We ran DFT-r2SCAN on GdV2Al20(100) (space group Fd-3m, no. 227) (terminated by Gd (out of GdAl4), with 4 Al beneath) and found that its E_vac − EF is 3.76 eV. When a Sr_{Rb} center in RbTi2Br9 (space group P2/c, no. 13) is calculated with r²SCAN+rVV10 with HSE06 band edges (remark: further charges may be stable), the luminescence band width at 300 K for capture of a hole by the defect with charge 0 is 0.33 eV.